DFT results

| compound | case | method | remark | result |
|---|---|---|---|---|
| clean (0001) surface of cobalt | band of the Co-O stretch of O bonded to three Co and Mo (mixed with the Mo-O stretch of O bonded to three Co and Mo; one mode per cell) at the reacting site after the step MoOCl4 → MoOCl3* + Cl*, 0.8 nm² cell | rev-vdW-DF2 | such values missed their lab check in r2SCAN+rVV10; the product may have lower forms | band position (harmonic approximation) 543 1/cm |
| α-cristobalite SiO2(101) surface with 4.9 single silanol groups per nm² | band of the rock of CH3 bonded to Si (the highest in wavenumber of 3 such; 3 modes per cell) at the reacting site before the step O-SiMe3* + AlCl3 → O-AlCl2* + SiMe3Cl (earlier: SiMe3(NMe2) binds at O-H and loses NMe2 as HNMe2), 1.6 nm² cell | r²SCAN+rVV10 | such values missed their lab check in r2SCAN+rVV10 | harmonic band position averaged over modes with intensities as weights 856 1/cm; ν̃_harm with H replaced by ²H 752 1/cm |
| α-Al2O3(0001) (hydroxylated, bridging OH: 15.3 nm⁻²) | band of the Si-O stretch of O bonded to two Al and Si (one mode per cell) at the reacting site after the step O-H* + Si(nPr)Cl3 → O-Si(nPr)Cl2* + HCl, 1.4 nm² cell | rev-vdW-DF2 | such values missed their lab check in r2SCAN+rVV10; the product may have lower forms | band position (harmonic approximation) 936 1/cm |
| hydroxylated MgO(111), with 13.1 bridging OH per nm² | band of the antisymmetric N-C stretch of CH3 bonded to N (3 modes per cell) at the reacting site after the step O-H* + Hf(NMe2)4 → O-Hf(NMe2)3* + HNMe2, 0.9 nm² cell | rev-vdW-DF2 | such values missed their lab check in r2SCAN+rVV10; the product may have lower forms | harmonic band position averaged over modes with intensities as weights 1138 1/cm |